Calculated properties

formula & symmetry & system & functional & remark & ω$_{max}$(Γ) [cm-1] \\
\hline
Sc2YSe & R3m & - & PET-MAD-S 1.6 (machine-learned potential) & without LO-TO splitting & 234 \\
CaRu$_4$Sb$_{12}$ skutterudite & - & - & PET-OMat-S (machine-learned potential) & without LO-TO splitting & 210 \\
tetragonal thallium monosulfide & I4/mcm & - & BLYP & without LO-TO splitting & 263 \\
CuInSbSe$_4$ & Imma & - & SevenNet-0 (machine-learned potential) & without LO-TO splitting & 168 \\
GaRu$_4$Y$_4$ & C2/m & - & SevenNet-0 (machine-learned potential) & without LO-TO splitting & 218 \\
HfO$_8$Zr$_3$ & Pmm2 & under +1.5% shear between [100] and [010] & DFT-PBEsol & without LO-TO splitting & 685 \\
AsBi$_3$Se$_2$Te$_4$ & Imm2 & - & PET-MAD-S 1.6 (machine-learned potential) & without LO-TO splitting & 174 \\
Al$_6$Nb & C2/m & - & DFT-PBEsol & without LO-TO splitting & 335 \\
Al$_4$Ga$_2$HgLa & P4/mmm & - & DFT-r2SCAN & without LO-TO splitting & 314 \\
BaSr3S4 & P4/mmm & - & DFT-r2SCAN & without LO-TO splitting & 256 \\
BeCd$_3$S$_3$Te & Amm2 & - & DFT-PBEsol & without LO-TO splitting & 516 \\
In$_7$Te & Fm-3m & - & MACE-MPA-0 (machine-learned potential) & without LO-TO splitting & 97 \\